HSE06 gives Be on B's site next to interstitial H in BN in F-43m (charge -1, spin 1/2, about C3v symmetry) (remark: this charge is never the stable one) a sum of B atomic spin populations of 0.14 electrons, a sum of Be atomic spin populations of 0.01 electrons, a sum of H atomic spin populations of 0.48 electrons and a sum of N atomic spin populations of 0.38 electrons.